Computed values

| formula | space group | method | percentage change in lattice constant a for a volume change of 1% | axial strain εb (%) at a volume strain of 1% | percent c-axis strain at 1% volumetric strain |
|---|---|---|---|---|---|
| Nb₄B₃C₂ | Cmcm, orthorhombic | DFT-r2SCAN | 0.34 | 0.34 | 0.32 |